| Formula | Symmetry | Functional | Volume [Å³ per atom] |
|---|---|---|---|
| Bi7TcSb24Se48 | P1 | r2SCAN+rVV10 | 28.3 |